formula; method; remark; ΔH_298K for the reaction [eV]
reaction CoH(PF3)4(g) + 2 SiH2I2(g) → CoSi2(s) + 4 PF3(g) + 1/2 H2(g) + 4 HI(g); ωB97M-V with measured sublimation enthalpies and rev-vdW-DF2's formation energy of the solid; this method missed its lab check; 1.62